DFT results

Al2Si2SO5 (Cm, monoclinic) by HISS -> B0 152 GPa
Au3TaSSe3 (R3m, rhombohedral) by rSCAN (remark: doubtful: it includes the strain energy of another functional's geometry) -> formation enthalpy -0.38 eV/atom
In3Ga3AlSb7 (R3m) by SevenNet-l3i5 (machine-learned potential) -> elastic stiffness constant C44 12.81 GPa, Poisson's ratio from the Hill-averaged bulk and shear moduli 0.300, HV (empirical estimate) 2.252 GPa, longitudinal sound velocity vl (polycrystalline) 3.180 km/s, isotropic aggregate VS 1.698 km/s, Debye temperature ΘD from the average sound velocity 176.3 K
ordered Sn0.6Ge0.4Se2 (P-3m1, trigonal) by rVV10 -> cell volume per atom 25.4 Å^3/atom